Computed values

a stack of MoSe2, WSe2 and MoSe2 (bottom to top) in AbA CaC AcA stacking, sites lettered from the bottom, anions in capitals, strained to a common lattice by r2SCAN+rVV10 (remark: not checked against measurements) -> lattice const. 3.303 Å, MoSe2 layer biaxial strain 0.01 %, WSe2 layer biaxial strain -0.02 %, interlayer binding energy per van der Waals gap 21.83 meV/Å^2, electrostatic potential of the top vacuum region relative to the bottom one 48.4 mV, 2D sheet polarization normal to the plane (positive toward the top) 0.429 pC/m
Ru1 Y3 (Pnma), r2SCAN structure, axes c < a < b by DFT-PBEsol -> mean Fermi velocity v_F 2.31 ×10⁵ m/s
diamond cubic silicon (Fd-3m), O interstitial paired with Au on a lattice site (O(i)–Au(Si)), charge 0, spin 1/2, about Cs symmetry, nucleus: Si with 4 Si at 2.35 to 2.36 Å, 2.36 Å from the atom with the most spin, mean of 2 alike by hybrid DFT (HSE06) (remark: the isotropic part lacks core polarization) -> A_iso(²⁹Si) -16.2 MHz, b(²⁹Si) (A∥ = a + 2b) -4.24 MHz
intermediate of the gas-phase reaction Al(CH3CH(CH3)O)(CH3)2 + Si(OH)(OSiH3)3 → Al(CH3)2(OH) + Si(OSiH3)3(OCH(CH3)2), singlet, with both the old and the new bonds; second reactant: a molecular model of a lone silanol; surface modeled: silica by ωB97X-D3(BJ) -> S − ΣS(free reactants) at 298 K, 1 bar -273.2 J/(mol K), overall charge on the first reactant's atoms by Hirshfeld (stockholder) partitioning 0.14 e
α-cristobalite SiO2(101) slab with single (Q3) silanols at a coverage of 4.9 nm⁻², I atom (in HfI3; bonded to Hf; accepting an H bond from O; one of 3 alike) of the adsorbed product of the step O-H* + HfI4 → O-HfI3* + HI, coverage 0.61 per nm² by PBEsol ΔSCF on r2SCAN+rVV10 geometries (remark: its lab check passed, but had no case like this; the product may have lower forms) -> I 3d5/2 XPS binding energy referred to the vacuum level of the surface before adsorption and calibrated to a single measured peak 625.33 eV
m-hafnium dioxide, substitutional Ru on the Hf site (RuHf), charge -1, spin 1/2, about C1 symmetry, nucleus: O with 3 Hf at 2.13 to 2.23 Å and 1 Ru at 2.23 Å, 2.23 Å from the atom with the most spin by hybrid DFT (HSE06) -> principal component of A(¹⁷O) with the smallest absolute value -3.86 MHz, ¹⁷O HFC principal value A_ii (second largest in magnitude) -4.63 MHz, largest-magnitude principal value of the ¹⁷O hyperfine tensor -10.5 MHz, core-polarisation term of the isotropic ¹⁷O HFCC 0.62 MHz
amorphous InGaZnO4 of low density (5.53 g/cm³), Zn atom (bonded to 4 O; 2.72 Å from the defect) at an O vacancy holding two H (charge +2; as one H on metal and a hydroxyl; the missing O was bonded to 1 In, 1 Ga and 1 Zn; nearest metals Zn at 1.9 Å, In at 2.1 Å, Ga at 2.7 Å, Zn at 3.4 Å and Zn at 3.4 Å) by DFT (r2SCAN) (remark: not checked against measurements; a learned potential made the glass; without the cell's charged background, about 0.2 eV higher per unit of positive charge; with the core hole its sign may differ) -> Zn 1s binding energy shift without final-state effects, relative to the Zn average in the defect-free film 0.10 eV, defect-induced initial-state shift in the Zn 1s binding energy of the same atom 0.44 eV
single Ru atom adsorbed on the Rh(111) surface at a biaxial tensile strain of 1.5% by transition-state theory on PBEsol (remark: not checked against measurements; functionals disagree on its spin) -> Γ_hop per path in the easiest direction at 25 °C 7.1e+06 s⁻¹, Γ_hop per path in the easiest direction at 100 °C 1e+08 s⁻¹, Γ_hop per path in the easiest direction at 250 °C 2.2e+09 s⁻¹, Γ_hop per path in the easiest direction at 400 °C 1.2e+10 s⁻¹